Computed values

Q: What does r2SCAN+rVV10 give for orthorhombic Na2Sn2Bi in No. 65?
A: The shear elastic modulus is 11 GPa and the Young's modulus is 30 GPa.

Q: What does r2SCAN+rVV10 give for monoclinic TlBSe3 in No. 9?
A: The shear elastic modulus is 13 GPa and the Young's modulus is 34 GPa.